{"formula": "Ga3O3N (103) surface", "sg": "Imm2", "xc": "DFT (r2SCAN)", "remark": "may be polar", "specific surface energy [J/m²]": 1.63}
{"formula": "ZnGaPbSb3 (001) surface", "sg": "Imm2", "xc": "r2SCAN+rVV10", "specific surface energy [J/m²]": 0.60}
{"formula": "Ba3SnO5 (010) surface", "sg": "Amm2", "xc": "DFT (r2SCAN)", "specific surface energy [J/m²]": 0.77}
{"formula": "dittmarite-type KMnPO4·H2O (120) surface", "xc": "r2SCAN+U", "specific surface energy [J/m²]": 0.47}
{"formula": "wolframite NiWO4 (120) surface", "xc": "r2SCAN+U", "specific surface energy [J/m²]": 1.03}
{"formula": "HfIrCu (100) surface", "sg": "Imma", "xc": "DFT (r2SCAN)", "specific surface energy [J/m²]": 2.24}
{"formula": "Sc5Ge2 (31-1) surface", "sg": "C2/c", "xc": "r2SCAN+rVV10", "specific surface energy [J/m²]": 1.52}
{"formula": "Na2NiCrF7", "sg": "Imma", "case": "(110) surface", "xc": "DFT (r2SCAN)", "specific surface energy [J/m²]": 0.72}